Calculated properties

We ran optB88-vdW on rev-vdW-DF2 geometries on an ordered monolayer of the carboxylic acid C13H26O2 (R-COOH → RCOO* + ½ H2, R = dodecyl) on bare CoSi2(111), ending in a Si-Co-Si trilayer (remark: not checked against measurements; a small difference, which magnifies errors) and found that its reaction energy per added molecule (on going from 3.28 to 4.10 per nm², negative if favourable) is -3.8 eV.
We ran r²SCAN+rVV10 on rev-vdW-DF2 geometries on an ordered monolayer of the phosphonic acid C10H6F17O3P (R-PO(OH)2 → RPO3H* + ½ H2, R = 1H,1H,2H,2H-perfluorodecyl) on pristine Ta(110) (remark: not checked against measurements; a small difference, which magnifies errors) and found that its reaction energy per added molecule (on going from 2.61 to 3.26 per nm², negative if favourable) is -3.9 eV and its reaction energy per added molecule (on going from 3.26 to 3.72 per nm², negative if favourable) is -3.0 eV.
We ran r²SCAN+rVV10 on rev-vdW-DF2 geometries on an ordered monolayer of the carboxylic acid C7H5F9O2 (R-COOH → RCOO* + ½ H2, R = 1H,1H,2H,2H-perfluorohexyl) on pristine Ir(111) (remark: not checked against measurements; a thicker slab probably binds a little more strongly; a small difference, which magnifies errors) and found that its reaction energy per added molecule (on going from 2.24 to 2.62 per nm², negative if favourable) is -1.6 eV and its reaction energy per added molecule (on going from 2.62 to 3.14 per nm², negative if favourable) is -1.7 eV.
We ran rev-vdW-DF2 on an ordered monolayer of the carboxylic acid C19H38O2 (R-COOH → RCOO* + ½ H2, R = octadecyl) on bare Ru(0001) (remark: not checked against measurements; a small difference, which magnifies errors) and found that its reaction energy per added molecule (on going from 3.97 to 4.54 per nm², negative if favourable) is -2.8 eV and its reaction energy per added molecule (on going from 4.54 to 5.29 per nm², negative if favourable) is -2.1 eV.
We ran optB88-vdW on rev-vdW-DF2 geometries on an ordered monolayer of the thiol C11H25NS (R-SH → RS* + ½ H2, R = 11-aminoundecyl) on clean (100) facet of TiN (remark: not checked against measurements; a small difference, which magnifies errors) and found that its reaction energy per added molecule (on going from 3.20 to 3.74 per nm², negative if favourable) is -2.2 eV and its reaction energy per added molecule (on going from 3.74 to 4.48 per nm², negative if favourable) is -3.0 eV.
When an ordered monolayer of the sulfonic acid C4H10O3S (R-SO3H → RSO3* + H*, R = butyl, H* on a surface anion) on rutile TiO2, clean (110) surface is calculated with r²SCAN+rVV10 on rev-vdW-DF2 geometries (remark: not checked against measurements; sensitive to the slab's thickness; a small difference, which magnifies errors; at one density or more, not every molecule is bonded to the surface; at one density or more, protons moved, so the layer isn't quite the equation's product), the reaction energy per added molecule (on going from 3.49 to 5.23 per nm², negative if favourable) is -1.0 eV.
When an ordered monolayer of the carboxylic acid C8H8O2 (R-COOH → RCOO* + ½ H2, R = benzyl) on pristine Pt(111) is calculated with r²SCAN+rVV10 on rev-vdW-DF2 geometries (remark: not checked against measurements; a small difference, which magnifies errors), the reaction energy per added molecule (on going from 3.75 to 4.28 per nm², negative if favourable) is 0.2 eV and the reaction energy per added molecule (on going from 4.28 to 5.00 per nm², negative if favourable) is 0.2 eV.
We ran r²SCAN+rVV10 on rev-vdW-DF2 geometries on an ordered monolayer of the sulfonic acid C6H6O3S (R-SO3H → RSO3* + H*, R = phenyl, H* on a surface anion) on uncoated wurtzite-phase ZnO (10-10) (remark: not checked against measurements; a small difference, which magnifies errors) and found that its reaction energy per added molecule (on going from 2.39 to 2.98 per nm², negative if favourable) is -2.9 eV and its reaction energy per added molecule (on going from 2.98 to 3.98 per nm², negative if favourable) is -2.2 eV.